DFT results

Crystal; Symmetry; Method; Calculated bandgap energy [eV]
GaSe2; P1; GLLB-SC; 1.51
monoclinic YSbS3; P21/m; HSE06; 1.36
cubic HgGa7; Fm-3m; HSE12; 0.00
MoCo2; Immm; r2SCAN+rVV10; 0.00